Calculated properties

## Au2PbP2 (Cmcm), Cd substituting for Au (2-fold site), 1 in 12
PBEsol results
density of states within about 0.4 eV of the Fermi level: 0.313 states/eV per atom

## hcp aluminum (P63/mmc, No. 194), (10-10)-oriented surface, 9.8 Å film
PBEsol results
density of states within about 0.4 eV of the Fermi level: 0.465 states/eV per atom

## rhombohedral HfTiBN (R3m, No. 160), neutral vacant boron site (Va_{B}), 28-atom cell
PBEsol results
density of states within about 0.4 eV of the Fermi level: 0.269 states/eV per atom

## monoclinic Ca3ZnCu2O6 (P2/m, No. 10), neutral hydrogen interstitial (H_{i}), 24-atom cell
r²SCAN results
remark: doubtful
density of states within about 0.4 eV of the Fermi level: 0.148 states/eV per atom

## trigonal ScNbS2Se2 (P3m1, No. 156), bismuth atom occupying a selenium lattice site (Bi_{Se}) (next to 3 Nb), 1 in 8
PBE+D3(BJ) results
density of states within about 0.4 eV of the Fermi level: 0.470 states/eV per atom

## tetragonal HfZr2N3 (I4/mmm, No. 139), neutral vacant nitrogen site (Va_{N}) (next to 4 Hf and 2 Zr), 30-atom cell
PBE results
density of states within about 0.4 eV of the Fermi level: 0.334 states/eV per atom

## tetragonal LaPt2Si2 (P4/nmm, No. 129), germanium atom occupying a silicon lattice site (Ge_{Si}) (4-fold site), 12.5% Ge
PBE results
density of states within about 0.4 eV of the Fermi level: 0.518 states/eV per atom

## hexagonal Ba2PtAuAs2 (P-6m2, No. 187), neutral gold-on-platinum antisite defect (Au_{Pt}), 24-atom cell
PBEsol results
density of states within about 0.4 eV of the Fermi level: 0.267 states/eV per atom

## NbWS2Se2 (P3m1), P substituting for S (next to 3 Nb), 1 in 8
vdW-DF-C09 results
density of states within about 0.4 eV of the Fermi level: 0.381 states/eV per atom

## rhombohedral Al2NP (R-3m, No. 166), carbon atom occupying a nitrogen lattice site (C_{N}), 14.3% C
PBE+D3 results
density of states within about 0.4 eV of the Fermi level: 0.172 states/eV per atom

## tetragonal tungsten digermanide (I4/mmm, No. 139), bismuth atom occupying a germanium lattice site (Bi_{Ge}), 1 in 18
PBEsol results
remark: doubtful: the average over energy may be far from the value at the Fermi level itself, and can even change the other way
density of states within about 0.4 eV of the Fermi level: 0.289 states/eV per atom

## orthorhombic ordered Sn0.125Si0.375Ge0.5 (Fmm2, No. 42)
PBE results
density of states within about 0.4 eV of the Fermi level: 0.033 states/eV per atom
energy of mixing from SnGe and SiGe in the Pmma structure: 22.20 meV/atom